formula & method & result \\
\hline
gas-phase ligand exchange Ta((CH3)3CN)(N(CH3)2)3 + SiH2Cl2 → Ta((CH3)3CN)(N(CH3)2)2Cl + SiH2ClN(CH3)2 & ωB97X-D3(BJ) & r_Ta–Cl (new bond in product 1) 2.35 angstrom; Ta-Cl Mayer BO (bond formed, product 1) 1.00; first product's Hirshfeld charge on tantalum 0.64 e; Si–N internuclear separation for the new bond in the second-listed product 1.70 angstrom; MBO of the newly formed Si–N bond in product 2 1.21; Hirshfeld charge on Si in the second product 0.36 e \\
protolytic elimination of HCl from Ta(CH$_3$)$_3$Cl$_2$ + HI to form Ta(CH$_3$)$_3$ClI in the gas phase & ωB97X-D3(BJ) & reacting Ta-Cl bond length in reactant 1 2.33 angstrom; first-reactant Mayer bond order for the Ta–Cl bond that undergoes reaction 1.11; Hirshfeld atomic charge on tantalum in reactant 1 0.68 e; bond distance d(H–I) (reactant 2, reacting bond) 1.61 angstrom; Mayer bond order of the second reactant's reacting hydrogen–iodine bond 0.99 \\